cubic BN(110)/orthorhombic GeS(100) by r²SCAN+rVV10 -> work of separation (WoS) 0.38 J/m2, closest atomic contact across the interface 3.30 Å, interface dipole 0.10 eV